Fe3Al4 (C2/m), neutral V_Fe (next to 8 Al and 4 Fe), 42-atom simulation cell
functional: DFT (r2SCAN)
electronic DOS in a window of about ±0.4 eV centered on the Fermi energy: 0.404 states/eV per atom
near-E_F spin polarization: -33.68 %
total spin moment per cell: 32.31 Bohr magnetons
largest on-site spin moment: 2.304 Bohr magnetons

IrSn2Pb2 (Pnc2)
functional: DFT (LDA)
electronic DOS in a window of about ±0.4 eV centered on the Fermi energy: 0.447 states/eV per atom

Ba5SrMg4 (P4/mmm)
functional: vdW-DF2
electronic DOS in a window of about ±0.4 eV centered on the Fermi energy: 1.119 states/eV per atom

HfTiF6 (Fm-3m), Cl_F, 1/24 substitution
functional: DFT (r2SCAN)
electronic DOS in a window of about ±0.4 eV centered on the Fermi energy: 0.117 states/eV per atom
near-E_F spin polarization: 99.64 %
total spin moment per cell: 8 Bohr magnetons
largest on-site spin moment: 1.484 Bohr magnetons

MoP2 (Cmc21), Ru substituting for Mo, 1 in 12
functional: DFT (LDA)
electronic DOS in a window of about ±0.4 eV centered on the Fermi energy: 0.207 states/eV per atom

Ru2Ir9Co (P4/mmm)
functional: DFT (PBEsol)
electronic DOS in a window of about ±0.4 eV centered on the Fermi energy: 0.963 states/eV per atom
near-E_F spin polarization: -0.53 %

NbNi2Te2Se (P21/m)
functional: SCAN+rVV10
electronic DOS in a window of about ±0.4 eV centered on the Fermi energy: 0.526 states/eV per atom

La6RhSb2 (P31m), Bi_Sb, 1/6 substitution
functional: hybrid DFT (HSE06)
electronic DOS in a window of about ±0.4 eV centered on the Fermi energy: 0.946 states/eV per atom

ScGe2BiSe5 (P3m1), Li substituting for Ge (site 2 of 2), 1 in 8
functional: r²SCAN+rVV10
electronic DOS in a window of about ±0.4 eV centered on the Fermi energy: 0.129 states/eV per atom

VCo3 (Pm-3m)
functional: MS-PBEl
electronic DOS in a window of about ±0.4 eV centered on the Fermi energy: 0.678 states/eV per atom

Cr3B4 (Immm)
functional: DFT (r2SCAN)
electronic DOS in a window of about ±0.4 eV centered on the Fermi energy: 0.618 states/eV per atom

SrPdZnGa (R3m), neutral V_Sr, 32-atom simulation cell
functional: r²SCAN+SOC
electronic DOS in a window of about ±0.4 eV centered on the Fermi energy: 0.439 states/eV per atom

CaLa3Rh4Sn8 (Cm)
functional: DFT (PBEsol)
electronic DOS in a window of about ±0.4 eV centered on the Fermi energy: 0.433 states/eV per atom
highest zone-center phonon frequency of the computed cell: 188.8 cm⁻¹
mixing energy relative to CaRhSn2 and LaRhSn2 in the Cmcm structure: -0.249 meV per atom

ZrGa2-type TiAl2, Ag_Ti, dopant: Ag, 8.33%
functional: HSE12s
electronic DOS in a window of about ±0.4 eV centered on the Fermi energy: 0.352 states/eV per atom

SrAu6Ga4 (P-6m2), Cd_Ga (9-fold site), 1/12 substitution
functional: DFT (PBEsol)
electronic DOS in a window of about ±0.4 eV centered on the Fermi energy: 0.339 states/eV per atom

Y5NiPb3 (P63/mcm), neutral V_Pb, 36-atom simulation cell
functional: DFT (PBEsol)
electronic DOS in a window of about ±0.4 eV centered on the Fermi energy: 0.820 states/eV per atom

Sn5Si3C4Ge4 (Cm)
functional: MS2
electronic DOS in a window of about ±0.4 eV centered on the Fermi energy: 0.070 states/eV per atom

YAlSi2 (P-3m1)
functional: WC
electronic DOS in a window of about ±0.4 eV centered on the Fermi energy: 0.304 states/eV per atom

Sc3HfAl8 (R3m), Y_Sc (next to 12 Al, 1 Hf and 3 Sc), 1/12 substitution
functional: r²SCAN+SOC
electronic DOS in a window of about ±0.4 eV centered on the Fermi energy: 0.450 states/eV per atom

Hf3Zr3CN5 (Pmm2), As substituting for N (site 3 of 5), 1 in 10
functional: OFR2
electronic DOS in a window of about ±0.4 eV centered on the Fermi energy: 0.297 states/eV per atom

Mo7Ag (P4/mmm), neutral B interstitial, 32-atom cell
functional: HSE12
electronic DOS in a window of about ±0.4 eV centered on the Fermi energy: 0.538 states/eV per atom

Rh4CuAl3 (R-3m), neutral V_Al (8-fold site), 32-atom simulation cell
functional: OFR2
electronic DOS in a window of about ±0.4 eV centered on the Fermi energy: 0.496 states/eV per atom

MoPd3Rh5 (Imm2)
functional: rev-vdW-DF2
electronic DOS in a window of about ±0.4 eV centered on the Fermi energy: 1.023 states/eV per atom

Ba2Al2P2O (I4/mmm)
functional: DFT (PBEsol)
electronic DOS in a window of about ±0.4 eV centered on the Fermi energy: 0.426 states/eV per atom

CoNiCu3Al5 (P4mm)
functional: DFT (r2SCAN)
electronic DOS in a window of about ±0.4 eV centered on the Fermi energy: 0.202 states/eV per atom
near-E_F spin polarization: 8.95 %
largest on-site spin moment: 0.859 Bohr magnetons

Ba2Mg3In4Al (P-4m2), Cd_In (site 3 of 3), 1/16 substitution
functional: HSE03
electronic DOS in a window of about ±0.4 eV centered on the Fermi energy: 0.405 states/eV per atom

TaW3S5Te3 (Pm), neutral V_Te (site 1 of 3), 24-atom simulation cell
functional: hybrid DFT (HSE06)
electronic DOS in a window of about ±0.4 eV centered on the Fermi energy: 0.299 states/eV per atom

ZrTa4Co (P4/mmm)
functional: hybrid DFT (HSE06)
electronic DOS in a window of about ±0.4 eV centered on the Fermi energy: 0.866 states/eV per atom

Pt5Cu3 (R-3m)
functional: DFT (r2SCAN)
electronic DOS in a window of about ±0.4 eV centered on the Fermi energy: 0.686 states/eV per atom

Cu3Au-type PdCu3, Pt_Cu, 1/24 substitution
functional: TASK
electronic DOS in a window of about ±0.4 eV centered on the Fermi energy: 0.346 states/eV per atom

Hf2IrAl8 (P4/mmm)
functional: DFT (PBEsol)
electronic DOS in a window of about ±0.4 eV centered on the Fermi energy: 0.366 states/eV per atom

Nb5B2P (Fmmm)
functional: r²SCAN-L
electronic DOS in a window of about ±0.4 eV centered on the Fermi energy: 0.287 states/eV per atom